First-principles data

crystal  space group  system  theory  remark  result
monoclinic CuAl  C2/m  Cu_i center, cell_angle_beta 125  r2SCAN  not checked against measurements; the path runs obliquely to this direction  migration volume (along a) 5.3 Å³; Vineyard attempt frequency (along a) 4.4 THz; magnitude of the saddle's imaginary frequency (along a) 2.3 THz
cubic CoSi  P213  Co_i center  r2SCAN  not checked against measurements  migration volume 0.9 Å³; Vineyard attempt frequency 23 THz; magnitude of the saddle's imaginary frequency 2.6 THz
orthorhombic IrSi  Pnma  Si_Ir-V_Ir pair  r2SCAN  not checked against measurements; the perfect crystal would probably distort at 0 K; a lower path may exist; the crystal distorts easily, so it may depend on the cell  migration volume (along b) 6.6 Å³; Vineyard attempt frequency (along b) 0.19 THz; magnitude of the saddle's imaginary frequency (along b) 2.3 THz
TaSi2  P6222  Ta vacancy  r2SCAN  not checked against measurements; a lower path may exist  migration volume (in the basal plane) 8.1 Å³; Vineyard attempt frequency (in the basal plane) 680 THz; magnitude of the saddle's imaginary frequency (in the basal plane) 3.0 THz
tetragonal Mo5Si3  I4/mcm  V_Mo center  r2SCAN  not checked against measurements  migration volume (along c) -0.4 Å³; Vineyard attempt frequency (along c) 220 THz; magnitude of the saddle's imaginary frequency (along c) 3.8 THz
CaSi2  R-3m  Ca on Si's site paired with one Si vacancy  r2SCAN  not checked against measurements; a lower path may exist  migration volume (in the basal plane) -0.8 Å³; Vineyard attempt frequency (in the basal plane) 280 THz; magnitude of the saddle's imaginary frequency (in the basal plane) 1.4 THz
tetragonal Al3V  I4/mmm  Al–V vacancy pair, D0_22 structure  r2SCAN  not checked against measurements; a lower path may exist; uses lower magnetic states in which it wasn't relaxed  migration volume (along c) 4.3 Å³; Vineyard attempt frequency (along c) 170 THz; magnitude of the saddle's imaginary frequency (along c) 3.1 THz
cubic Al3Li  Pm-3m  V_Li center  r2SCAN  not checked against measurements; a lower path may exist  migration volume 6.6 Å³; Vineyard attempt frequency 7.5 THz; magnitude of the saddle's imaginary frequency 3.5 THz
cubic NiSi2  Fm-3m  Si_i center  r2SCAN  not checked against measurements; its lowest form is Si on Ni's site plus Ni interstitial  migration volume -6.2 Å³; Vineyard attempt frequency 2.8 THz; magnitude of the saddle's imaginary frequency 2.9 THz
trigonal Pt2Al3  P-3m1  Al_Pt-V_Pt pair  r2SCAN  not checked against measurements; a lower path may exist  migration volume (along c) 9.8 Å³; Vineyard attempt frequency (along c) 4.0 THz; magnitude of the saddle's imaginary frequency (along c) 3.1 THz
PdSi  Pnma  Si on Pd's site paired with one Pd vacancy  r2SCAN  not checked against measurements; a lower path may exist  migration volume (along a) 5.4 Å³; Vineyard attempt frequency (along a) 42 THz; magnitude of the saddle's imaginary frequency (along a) 2.9 THz
orthorhombic Ni2Si  Pnma  V_Ni-V_Si divacancy  r2SCAN  not checked against measurements; a lower path may exist  migration volume (along c) 0.5 Å³; Vineyard attempt frequency (along c) 25 THz; magnitude of the saddle's imaginary frequency (along c) 4.5 THz